formula & case & functional & remark & abs(E$_{vac}$(top face) − E$_{vac}$(bottom face)) [eV] \\
\hline
a free-standing (011) film of 8 cation layers cut from monoclinic (P21/c) Hf0.5Zr0.5O2 & Hf and Zr in alternate planes, with 3 HCl taken up on each face per 38 Å² cell & LDA on r²SCAN+rVV10 geometries & not checked against measurements; some molecules are loosely bound and turn easily; sensitive to the arrangement of H & 0.75 \\